Calculated properties

r2SCAN on r2SCAN+rVV10 geometries run on amorphous SiOCN containing 11 atomic percent hydrogen (modeled as Si40O40N18C10H14), reaction Si-N + HF → Si-F + H-N of one molecule with one Si-N bond, single site picked for low TS energy, d(Si–N) = 1.73 Å, attacked Si coordination 2 O + 1 N + 1 C, leaving N coordination 3 Si, ∠Si–N–Si = 107° and 135° from that bond (remark: the same calculation in r2SCAN+rVV10 missed its lab check on reaction energies; the glass is a bond-switching model; the attacked bond doesn't fully break) finished: energy of reaction from the separated gas molecule and glass, negative when energetically favored = -0.05 eV
RPBE ΔSCF on r2SCAN+rVV10 geometries run on bare Ru(0001) surface, surface Ru atom (bonded to 9 Ru, and to Cl of the adsorbate; level with the adsorbate-free surface's top heavy atom; one of 8 alike) beside reacted MoOCl4 (split into ClMoO (on Ru) and 3 × Cl (on Ru)), surface concentration Γ = 0.99 nm⁻² (remark: its lab check passed, but had no case like this; other products may be lower) finished: E_B(Ru 3d5/2) (E_F = 0, calibrated to one experimental line) = 279.70 eV, XPS chemical shift of Ru 3d5/2 from the substrate component = -0.29 eV
TASK run on a Si dangling bond (backed by three Si) near the interface of La-doped HfO2/SiO2 on Si(001), 0.7 Å into the Si from interface 1, the upper (001) face of Si against SiO2 (remark: one site in one model; shallow levels aren't counted) finished: q(E_F = E_VBM), Si = 0.00 e, stable defect charge at the n-type limit of the Si gap (E_F = E_CBM) = -1 e
PBEsol + dilute-defect thermodynamics with r2SCAN vibrations run on Al5W (space group P6322), W on Al's site, site of multiplicity 6 and symmetry .2. (remark: not checked against measurements) finished: log₁₀ of the thermal-equilibrium defect concentration per lattice site at 400 °C at exact stoichiometry = -13.0, log10 of the equilibrium defect site fraction (per lattice site) at 400 °C, 0.2 at.% Al excess = -20.7, log10 of the equilibrium defect site fraction (per lattice site) at 400 °C, 0.2 at.% W excess = -4.9